Calculated properties

At the r²SCAN level, Ni2Zr3Sc (No. 26) shows an average volume per atom of 18.8 A^3/atom.

At the r2SCAN, of the electrons alone, at long wavelengths level, CsTaF6 (R-3) shows a birefringence of 0.021 and a real part of the refractive index of 1.488.